Calculated properties

Calculations on monolayer ZrS$_2$ stacked on monolayer Mo$_{0.5}$W$_{0.5}$Se$_2$ with r2SCAN+rVV10 with HSE06 band edges (remark: this method failed a lab check: barrier for holes) yield a hole barrier from the lower sheet into the upper of 1.48 eV. With r2SCAN+rVV10 with HSE06 band edges, we obtain for monolayer ZrNBr stacked on monolayer HfSeS (remark: this method failed a lab check: barrier for holes) a hole barrier from the lower sheet into the upper of 0.859 eV. With r2SCAN+rVV10 with HSE06 band edges, we obtain for monolayer MoSTe stacked on monolayer GaS (remark: this method failed a lab check: barrier for holes) a hole barrier from the lower sheet into the upper of -2.07 eV. With r2SCAN+rVV10 with HSE06 band edges, we obtain for monolayer TiNBr stacked on monolayer HfSeS (remark: this method failed a lab check: barrier for holes) a hole barrier from the lower sheet into the upper of 0.806 eV. With r2SCAN+rVV10 with HSE06 band edges, we obtain for monolayer HfSSe stacked on monolayer PtTe$_2$ (remark: unreliable, as it has next to no gap; this method failed a lab check: barrier for holes) a hole barrier from the lower sheet into the upper of 1.40 eV. Calculations on Mo0.5W0.5Se2 on PtS2 with r2SCAN+rVV10 with HSE06 band edges (remark: this method failed a lab check: barrier for holes) yield a hole barrier from the lower sheet into the upper of -1.38 eV. With r2SCAN+rVV10 with HSE06 band edges, we obtain for monolayer ZrS$_2$ stacked on monolayer WSeS (remark: this method failed a lab check: barrier for holes) a hole barrier from the lower sheet into the upper of 1.06 eV. Calculations on monolayer HfS$_2$ stacked on monolayer WSeS with r2SCAN+rVV10 with HSE06 band edges (remark: this method failed a lab check: barrier for holes) yield a hole barrier from the lower sheet into the upper of 0.966 eV. Calculations on monolayer MoSe$_2$ stacked on monolayer ZrS$_2$ with r2SCAN+rVV10 with HSE06 band edges (remark: this method failed a lab check: barrier for holes) yield a hole barrier from the lower sheet into the upper of -1.32 eV. Calculations on monolayer ZrSSe stacked on monolayer Mo$_{0.5}$W$_{0.5}$Se$_2$ with r2SCAN+rVV10 with HSE06 band edges (remark: this method failed a lab check: barrier for holes) yield a hole barrier from the lower sheet into the upper of 0.831 eV. With r2SCAN+rVV10 with HSE06 band edges, we obtain for monolayer ZrSSe stacked on monolayer Mo$_{0.5}$W$_{0.5}$Te$_2$ (remark: unreliable, as it has next to no gap; this method failed a lab check: barrier for holes) a hole barrier from the lower sheet into the upper of 1.24 eV. Calculations on monolayer BiOBr stacked on monolayer SiH with r2SCAN+rVV10 with HSE06 band edges (remark: this method failed a lab check: barrier for holes) yield a hole barrier from the lower sheet into the upper of 2.51 eV.